With HSE06//r2SCAN+rVV10, we obtain for the reaction OH(surface) + 1/2 Br2(g) → Br(surface) + 1/2 O2(g) + 1/2 H2(g) on hydroxylated monoclinic ZrO₂(001) with a bridging OH coverage of 7.5 per nm², in which 3.7 OH per nm² have been replaced by Br (1.07 nm² surface cell) (remark: not checked against measurements) a mean ΔE_rxn from zero up to this coverage of 2.07 eV. Calculations on a Ga atom (bonded to 4 O at 1.83 to 1.88 Å) (the higher in coupling of 2 such) in In-Ga-O in the amorphous phase (In:Ga at. ratio 1:2) (quenched structure 5, no defects) with r2SCAN with semicore states (remark: such values missed their lab check; a learned potential made the glass) yield a ⁷¹Ga quadrupole coupling constant (C_Q) of 12.0 MHz.